DFT results

When a defect pair of a magnesium-on-silicon substitution and a carbon-on-oxygen substitution in low quartz (silicon dioxide) is calculated with r2SCAN meta-GGA (remark: C_O–Mg_Si(+1) may not be converged), the transition level ε(+1/0) measured from the VBM is 3.40 eV.